At the r2SCAN+rVV10 level, FrPbI3 (francium lead iodide) (Pnma) shows a theoretical density of 5.63 g cm⁻³ and an energy above the convex hull of competing phases of 24 meV/atom.
At the PBE level, TaCo3B2 (Cmmm) (no spin) shows a volume per atom of 9.8 Å³/atom.
At the r2SCAN level, Be2SiON2 (P6_3mc) shows a formation energy of -1.90 eV atom⁻¹.
According to r2SCAN+rVV10, Na2Cu2TiS4 (sodium copper titanium sulfide) (P4_2/mcm) has a theoretical density of 3.29 g cm⁻³, an energy above the convex hull of competing phases of 17 meV/atom and a cohesive energy per atom of 4.18 eV atom⁻¹.
In the lab, SiC (3C, F-43m) shows a smallest direct gap of 6.0 eV (298 K). According to PBE, silicon carbide (R-3m) has a calculated min. direct gap of 2.05 eV.
At the r2SCAN level, Ra2BaTeO6 (R-3) shows a theoretical density of 7.66 g cm⁻³, an energy above the convex hull of competing phases of -24 meV/atom and a cohesive energy per atom of 4.86 eV atom⁻¹.
According to r2SCAN+rVV10, Ba2SrSnSe4 (barium strontium tin selenide) (P2/m) has a formation energy of -1.87 eV atom⁻¹.
As measured, InS (Pnnm) has a formation enthalpy of -33 kcal/mol (298 K). According to r2SCAN+rVV10, indium monosulfide (R-3m) has a formation energy of -0.61 eV atom⁻¹.
According to r2SCAN+rVV10, Ga(OH)F2 (Ima2) has a theoretical density of 4.20 g cm⁻³ and a cohesive energy per atom of 4.26 eV atom⁻¹.
At the r2SCAN+U level, LiScTiO4 (lithium scandium titanium oxide) (Imma) shows a magnetic moment per atom of 0.00 μ_B/atom.
According to PBE, GdAu2Si2 (gadolinium gold silicide) (I4/mmm) has a modulus of rigidity (G) of 46.3 GPa and a modulus of elasticity in tension of 122 GPa.
At the r2SCAN+U level, Ba2FeO3 (Immm) shows a theoretical density of 5.96 g cm⁻³ and an energy above the convex hull of competing phases of 13 meV/atom.
According to r2SCAN, KIrCl2F4 (C2/c) has a formation energy of -1.75 eV atom⁻¹.
According to r2SCAN, the Ti-Fe-Co compound Ti3FeCo2 (P-3m1) has a bulk elastic modulus of 153 GPa.
According to PBE, D03-ordered Fe3Co has a calculated energy gap of 0.00 eV.
At the r2SCAN level, Rb3SbTe4 (I-43m) shows a volume per atom of 43.4 Å³/atom.
According to PBE, CrV2N3 (chromium vanadium nitride) (R-3m) has a bulk elastic modulus of 308 GPa.
According to r2SCAN, Hf5TaGa4 (P4/m) has a magnetic moment per atom of 0.05 μ_B/atom.
According to r2SCAN, EuTa2O6 (europium tantalum oxide) (P-31m) has a magnetic moment per atom of 0.78 μ_B/atom.
At the HSE06 level, cesium hexafluorotantalate (P4_2/mcm) shows a calculated min. direct gap of 8.70 eV.
At the r2SCAN level, CaFeGeO5 (C2/c) shows a volume per atom of 11.6 Å³/atom.
At the HSE06+D3 level, Cu2ZrF6 (copper zirconium fluoride) (P-31m) shows a volume per atom of 13.2 Å³/atom.
According to r2SCAN, Ta2V3Ge (tantalum vanadium germanide) (P6_3/mmc) has a formation energy of -0.29 eV atom⁻¹.
At the r2SCAN level, the Sc-Ir-Ga compound ScIr4Ga3 (Im-3m) shows a magnetic moment per atom of 0.00 μ_B/atom.
According to r2SCAN+rVV10, the K-Ba-Bi compound KBaBi (F-43m) has a theoretical density of 4.45 g cm⁻³, an energy above the convex hull of competing phases of 72 meV/atom and a cohesive energy per atom of 2.77 eV atom⁻¹.
At the HSE06 level, K2PtTe2 (potassium platinum telluride) (Immm) shows a calculated min. direct gap of 2.19 eV, a theoretical density of 5.33 g cm⁻³ and an energy above the convex hull of competing phases of -53 meV/atom.
According to G₀W₀@r2SCAN, LaTh2SiN5 (I4/mcm) has a calculated difference between the direct and fundamental G0W0 band gaps without excitonic effects of 0.07 eV.
At the PBE level, Rb2ZrI6 (rubidium zirconium iodide) (Fm-3m) shows a volume per atom of 46.2 Å³/atom.
According to HSE06, ordered Mg0.75Cd0.25S (R-3m) has a volume per atom of 18.2 Å³/atom.
According to r2SCAN, TaFeB4 (tantalum iron boride) (Cmmm) has a formation energy of -0.34 eV atom⁻¹.
At the HSE06 level, YGaWO6 (yttrium gallium tungsten oxide) (P312) shows a calculated min. direct gap of 4.47 eV.
According to r2SCAN0, Al2SiO5 (Cc) has a magnetic moment per atom of 0.00 μ_B/atom.